rSCAN predicts that PdCoGe2 (Pmn21) (remark: doubtful: it includes the strain energy of another functional's geometry) has a formation enthalpy of -0.21 eV atom⁻¹.
GGA-PBE gives ZnMnTe2 (Pmmm) (remark: doubtful: it includes the strain energy of another functional's geometry) a formation enthalpy of -0.10 eV atom⁻¹.
optB88-vdW predicts that AlB5Sb6 (Amm2, no. 38) (remark: doubtful: it relaxed to a cell whose proportions differ from the given one's by over 8%) has a formation enthalpy of 0.82 eV atom⁻¹.
AM05 predicts that ordered Hg0.4Cd0.6S0.4Se0.6 (R3m, no. 160) has a formation enthalpy of -0.45 eV atom⁻¹.
MACE-MPA-0 (machine-learned potential) predicts that PbTiCa2O6 (P4/mmm, no. 123) has a formation enthalpy of -2.38 eV atom⁻¹.
MACE-MPA-0 (machine-learned potential) gives ordered Ga0.4Al0.6P0.8As0.2 (R3m, no. 160) a formation enthalpy of -0.52 eV atom⁻¹.
GGA-PBE predicts that ordered Ba0.5Sr0.5ZrO3 (P4/mmm, no. 123) has a formation enthalpy of -3.28 eV atom⁻¹.
AM05 predicts that GaP (P-6m2, no. 187) (remark: doubtful: it includes the strain energy of another functional's geometry) has a formation enthalpy of 0.07 eV atom⁻¹. In the lab, GaP (cubic, F-43m) shows a formation enthalpy of -102.5 kJ/mol, or -0.5312 eV/atom (298 K).
PBE+D3(BJ) predicts that MoSSe (P63mc) has a formation enthalpy of -0.84 eV atom⁻¹.
GGA-PBE gives CoRuMn2 (Pmmm, no. 47) (remark: doubtful: it includes the strain energy of another functional's geometry) a formation enthalpy of 0.25 eV atom⁻¹.
r²SCAN predicts that Pb3S2Se (P-3m1, no. 164) has a formation enthalpy of -0.69 eV atom⁻¹.
GGA-PBE predicts that SnPbS3 (R3m, no. 160) has a formation enthalpy of -0.34 eV atom⁻¹.
PBE+U predicts that CrNaF4 (P21/c, no. 14) has a formation enthalpy of -3.08 eV atom⁻¹.
PBE+D3(BJ) predicts that GaAgSeTe (P-6m2, no. 187) has a formation enthalpy of 0.03 eV atom⁻¹.
vdW-DF-cx gives ordered W0.5Mo0.5Se0.5Te1.5 (P3m1, no. 156) (remark: doubtful: it includes the strain energy of another functional's geometry) a formation enthalpy of -0.19 eV atom⁻¹.
MACE-MPA-0 (machine-learned potential) predicts that TaNbCSi (R3m, no. 160) has a formation enthalpy of -0.46 eV atom⁻¹.
GGA-PBEsol predicts that Ti2HfSr3O9 (P4/mmm, no. 123) (remark: doubtful: it includes the strain energy of another functional's geometry) has a formation enthalpy of -3.34 eV atom⁻¹.
r²SCAN gives inverse Heusler CoTi2Si (remark: doubtful: it includes the strain energy of another functional's geometry) a formation enthalpy of -0.39 eV atom⁻¹.
r²SCAN gives Ag3Zn3InSn (Pm) (remark: doubtful: it includes the strain energy of another functional's geometry) a formation enthalpy of 0.08 eV atom⁻¹.
PBE+D3(BJ) predicts that Li2H2OSe (Pm, no. 6) has a formation enthalpy of -1.03 eV atom⁻¹.
rSCAN predicts that InYN2 (P3m1, no. 156) (remark: doubtful: it includes the strain energy of another functional's geometry) has a formation enthalpy of -0.90 eV atom⁻¹.
GGA-PBEsol predicts that PdP6H12O4 (C2/m, no. 12) (remark: doubtful: it includes the strain energy of another functional's geometry) has a formation enthalpy of -0.47 eV atom⁻¹.
LDA gives SrCsBr3 (Pnma, no. 62) (remark: doubtful: it includes the strain energy of another functional's geometry) a formation enthalpy of -2.27 eV atom⁻¹.
LDA predicts that Sn5CdSe6 (Cmm2, no. 35) has a formation enthalpy of -0.24 eV atom⁻¹.